Simulation summary

formula & symmetry & system & theory & remark & result \\
\hline
LiScO2 & I41/amd & (001) surface & r2SCAN+rVV10 & - & E$_{surf}$ 1.14 J m-2 \\
Ti$_2$Ga$_2$Al & P4/m & (100) facet & r2SCAN+rVV10 & - & E$_{surf}$ 1.96 J m-2 \\
antiperovskite Mn3NiN & Pm-3m & - & r²SCAN & - & maximum local moment m$_{max}$ 3.08 Bohr magnetons; saturation magnetisation μ_0M_s 0.00 T; magnitude of the spin polarisation of the Fermi-level density of states 0.00 %; energetic preference for ferromagnetism over the lowest-lying alternative ordering -42 meV per magnetic atom \\
CeRhGa & Pnma & (001) facet & r²SCAN & - & E$_{surf}$ 1.36 J m-2 \\
PtGeS & Pca2$_1$ & - & DD-RSH-CAM with spin-orbit coupling & - & theoretical band gap E$_g$ 1.22 eV \\
Pd$_4$Cu$_5$Al & P$\bar{1}$ & - & r2SCAN+rVV10 & - & net spin moment 0.00 μ_B/atom \\
Sc$_3$ZrO & Cm & (100) facet & r²SCAN & on the O side of (100), next to Sc & r2SCAN NH$_3$* dissociation barrier 0.37 eV; E$_{ads}$(dissociated NH$_3$, adjacent fragments, r2SCAN) -2.96 eV; transition-state (TS) energy for NH$_3$ splitting at the r2SCAN level -0.679 eV \\
KSnAs & P6$_3$mc & - & r2SCAN+rVV10 & - & modulus of elasticity in shear 20 GPa; modulus of elasticity 49 GPa \\
Co$_{10}$GaB$_3$ & Fm$\bar{3}$m & - & r²SCAN & - & E$_{form}$ -0.09 eV per atom \\
SnTe2 & I4/mcm & (211) surface & r2SCAN+rVV10 & - & E$_{surf}$ 0.29 J m-2 \\
Na$_2$ZnSiSe$_4$ & I$\bar{4}$ & - & r2SCAN+rVV10 & - & elongation ratio of the Wulff shape 1.09; degree of flatness of the equilibrium particle shape 1; formation energy at a particle size of 5 nm -0.849 eV per atom; contribution of {001} to the surface area of the equilibrium crystal shape (ECS) 2.6 % \\
Ruddlesden–Popper Ba$_3$Zr$_2$O$_7$ & - & - & r2SCAN+rVV10 & - & average volume per atom 15.9 Å^3/atom \\
Y$_3$Ge$_2$ & P4/mbm & (201) facet & r²SCAN & - & work function Φ 3.60 eV \\
Pd$_5$Sn$_2$ & Ibam & - & r²SCAN & - & average volume per atom 16.8 Å^3/atom \\
BaNb$_2$O$_6$ & Pmma & - & HSE06 with spin-orbit coupling where it matters, over all directions & - & m$_e$* 0.66 m0 \\
Cu2Au5In & I4/mmm & (112) surface & r²SCAN & - & E$_{surf}$ 0.94 J m-2 \\
Ta$_3$AlC & Cmcm & - & GGA-PBEsol & - & density 13.24 g cm⁻³; decomposition energy ΔE$_d$ (compound minus competing phases) 25 meV/atom; electronic DOS g(E$_F$) 0.38 per eV per atom \\
Mo$_2$O$_3$ & R$\bar{3}$c & - & r2SCAN+U+rVV10 & - & maximum local moment m$_{max}$ 1.68 Bohr magnetons; saturation magnetisation μ_0M_s 0.00 T; energetic preference for ferromagnetism over the lowest-lying alternative ordering -210 meV per magnetic atom \\
Cd2Sn2Sb3As & C2 & - & r2SCAN+rVV10 & - & average volume per atom 32.7 Å^3/atom \\
Li$_5$Mn$_9$TiO$_{20}$ & P$\bar{1}$ & - & r2SCAN+U & - & E$_{form}$ -2.18 eV per atom \\
BiInO3 & Pna21 & (100) surface, against: GaAs & r²SCAN & - & depth of the valence band maximum below the vacuum level in semilocal DFT 6.40 eV; semilocal EA 2.93 eV \\
Sr$_2$Ti$_3$Ta$_4$O$_{18}$ & P2$_1$/c & - & r²SCAN & - & net spin moment 0.00 μ_B/atom \\
orthorhombic CaGeO$_3$ perovskite & - & - & r2SCAN for the defects, against the other code's G0W0 band edges & - & p-type Fermi-level pinning energy relative to the G₀W₀ valence band maximum 1.70 eV; E$_{CBM}$(G0W0) − E$_F$ at the n-type doping limit -0.11 eV \\
WMo & Cmmm & (010) facet & r²SCAN & - & E$_{surf}$ 3.27 J m-2 \\
orthorhombic lanthanum thallium nitride La2TlN & Cmcm & neutral N vacancy (V_N) & r²SCAN & - & vacancy-induced change in total magnetic moment 0.00 Bohr magnetons \\
AgCdInS3 & Cm & - & HSE06+D3 & - & average volume per atom 24.0 Å^3/atom \\
V36Rh17C18Sb & P-6m2 & - & r²SCAN & - & average volume per atom 11.4 Å^3/atom \\
Ti$_5$N$_2$ & C2/c & (100) facet & GGA-PBEsol & - & work function Φ 3.82 eV \\
Pb$_2$BrCl$_3$ & C2/m & (20$\bar{3}$) facet & r2SCAN+rVV10 & - & E$_{surf}$ 0.15 J m-2 \\
tetragonal CaTiO$_3$ perovskite & - & - & r²SCAN & - & net spin moment 0.00 μ_B/atom \\
UNiIr$_2$ & P4/mmm & - & r²SCAN & - & average volume per atom 15.6 Å^3/atom \\
CaTiSiO$_5$ & C2/c & (100) facet & r²SCAN & - & E$_{surf}$ 0.79 J m-2 \\